Simulation summary

Task: estimate the LDA (VWN) result for GdSn3 (space group P4/mmm) (-1.5% uniaxial strain along [110]).
Answer: density of states within about 0.4 eV of the Fermi energy 0.926 states/eV per atom and highest spin magnetic moment among all atomic sites 6.857 μ_B

Q: What does WC give for orthorhombic ordered Fe5Al0.5Ga2.5 (space group Immm)?
A: The density of states within about 0.4 eV of the Fermi energy is 0.837 states/eV per atom, the electron spin polarization in an energy window around EF is -53.50 % and the highest spin magnetic moment among all atomic sites is 2.114 μ_B.

Task: estimate the rev-vdW-DF2 result for monoclinic TaSn3Se8 (tantalum tin selenide) (space group P2/m).
Answer: density of states within about 0.4 eV of the Fermi energy 0.259 states/eV per atom

Q: What does GFN1-xTB (tight binding) give for monoclinic WSnPt2S8 (tungsten tin platinum sulfide) (space group C2/m)?
A: The density of states within about 0.4 eV of the Fermi energy is 0.374 states/eV per atom, the G_VRH is 11.53 GPa, the VRH-averaged elastic modulus E is 30.82 GPa, the isotropic Poisson ratio (VRH) is 0.336, the polycrystalline longitudinal elastic wave velocity vl is 2.683 km/s and the transverse acoustic velocity vT in polycrystalline form is 1.334 km/s.

Q: What does OFR2 give for monoclinic Ni2CuAuTe8 (nickel copper gold telluride) (space group C2/m)?
A: The density of states within about 0.4 eV of the Fermi energy is 0.555 states/eV per atom.

Q: What does HLE17 give for trigonal Sb3Ga3N5As (space group P3m1) (lattice parameters set to In3Ga3N5As values)?
A: The density of states within about 0.4 eV of the Fermi energy is 0.278 states/eV per atom.

Task: estimate the HSE06+D3(BJ) result for triclinic C12H12Cl4AuN2 (space group P-1) (at 1 gigapascals).
Answer: density of states within about 0.4 eV of the Fermi energy 0.083 states/eV per atom

Task: estimate the AM05 result for CuCoSnSe4 (space group Imma).
Answer: density of states within about 0.4 eV of the Fermi energy 0.392 states/eV per atom

Q: What does GGA-PBEsol give for rhombohedral ordered V3Te0.5Se0.5 (space group R-3)?
A: The density of states within about 0.4 eV of the Fermi energy is 0.630 states/eV per atom.

Q: What does GGA-PBEsol give for orthorhombic In5AlP3Sb3 (space group Amm2) (lattice parameters set to In5AlAs3Sb3 values) (remark: doubtful: a control may not isolate what it is meant to, or may not be quite as described)?
A: The density of states within about 0.4 eV of the Fermi energy is 0.390 states/eV per atom.

Q: What does HISS give for tetragonal Fe6Cu3PdNi2 intermetallic (space group P4/mmm) (under biaxial strain of -2.25% in the (001) plane, other dimensions fixed)?
A: The density of states within about 0.4 eV of the Fermi energy is 0.346 states/eV per atom, the electron spin polarization in an energy window around EF is -42.78 % and the highest spin magnetic moment among all atomic sites is 3.244 μ_B.

Task: estimate the BEEF-vdW result for cubic VCo2Ga intermetallic (space group Pm-3m).
Answer: density of states within about 0.4 eV of the Fermi energy 0.825 states/eV per atom, electron spin polarization in an energy window around EF 46.11 % and highest spin magnetic moment among all atomic sites 0.846 μ_B

Q: What does rev-vdW-DF2 give for orthorhombic V2PdPtGe2 (vanadium palladium platinum germanide) (space group Pmc21) (remark: not the ground state)?
A: The density of states within about 0.4 eV of the Fermi energy is 0.809 states/eV per atom, the electron spin polarization in an energy window around EF is 32.50 % and the highest spin magnetic moment among all atomic sites is 0.946 μ_B.

Task: estimate the GGA-PBEsol result for trigonal FeCu3C6N6 (space group P-31m) (lattice parameters set to FeAg3C6N6 values).
Answer: density of states within about 0.4 eV of the Fermi energy 0.479 states/eV per atom, electron spin polarization in an energy window around EF -44.37 % and highest spin magnetic moment among all atomic sites 0.601 μ_B

Task: estimate the r²SCAN result for monoclinic Ca2PtRhSi2 (calcium platinum rhodium silicide) (space group P21/m) ((001) biaxial strain, ε = +1.5%).
Answer: density of states within about 0.4 eV of the Fermi energy 0.519 states/eV per atom, E_strain 3.132 meV/atom and ⟨σ∥⟩ (tension positive) 1.711 GPa

Q: What does GGA-PBEsol give for trigonal Ta2Sn3S6Se4 (space group P3m1) (at 0.5 gigapascals)?
A: The density of states within about 0.4 eV of the Fermi energy is 0.276 states/eV per atom.

Q: What does GGA-PBEsol give for orthorhombic Nb3Co4Ge4 (niobium cobalt germanide) (space group Immm)?
A: The density of states within about 0.4 eV of the Fermi energy is 0.700 states/eV per atom.

Task: estimate the HSE result for cubic Y4Ir7Si6 (yttrium iridium silicide) (space group Im-3m).
Answer: density of states within about 0.4 eV of the Fermi energy 0.312 states/eV per atom

Task: estimate the GGA-PBEsol result for monoclinic WNb10 intermetallic (space group C2/m) (lattice parameters set to WMo10 values).
Answer: density of states within about 0.4 eV of the Fermi energy 1.086 states/eV per atom

Task: estimate the HSE result for trigonal ZrTiSe2Te2 (space group P-3m1).
Answer: density of states within about 0.4 eV of the Fermi energy 0.216 states/eV per atom

Task: estimate the r²SCAN result for cubic PtFe15 intermetallic (space group Pm-3m).
Answer: density of states within about 0.4 eV of the Fermi energy 0.608 states/eV per atom, electron spin polarization in an energy window around EF -42.90 % and highest spin magnetic moment among all atomic sites 2.701 μ_B

Q: What does vdW-DF-cx give for orthorhombic Ti5NbCu6 intermetallic (space group Immm)?
A: The density of states within about 0.4 eV of the Fermi energy is 1.012 states/eV per atom.

Task: estimate the HSE result for hexagonal HfNi6Ge6 (hafnium nickel germanide) (space group P6/mmm) ((0001) biaxial strain, ε = +1.5%).
Answer: density of states within about 0.4 eV of the Fermi energy 0.390 states/eV per atom, E_strain 5.489 meV/atom and ⟨σ∥⟩ (tension positive) 4.437 GPa

Task: estimate the MVS result for Cr5Ge3C (space group P63/mcm).
Answer: density of states within about 0.4 eV of the Fermi energy 0.761 states/eV per atom, electron spin polarization in an energy window around EF 43.82 % and highest spin magnetic moment among all atomic sites 2.323 μ_B